Simulation summary

compound & space group & system & theory & remark & result \\
\hline
SiO₂(101) surface (α-cristobalite) bearing 4.9 OH/nm² as single silanols & - & reaction O-Mn(C5H5)* + N2H4 → O-Mn(NHNH2)* + CpH (co-reactant's ligand exchange; following O-H* + MnCp2 → O-Mn(C5H5)* + CpH; the grafted Mn is bonded to one O and one OH of the surface), 1.63 nm² cell & transition-state theory on HSE06-D3(BJ)//r2SCAN+rVV10 & r2SCAN+rVV10 missed its lab check on barriers; the products lie above the transition state; the reference surface isn't in its lowest form & log10 k_ads→TS (k in s⁻¹) at 400 °C 5.1 \\
tetragonal Ru₂Al₃ & I4/mmm & Cl on Al's site near Al on Ru's site & r²SCAN & - & ΔV_rel, 245-site supercell 6.6 Å³; shortest defect–Ru distance 2.33 angstrom; QTAIM charge of the Cl defect atom -0.71 e \\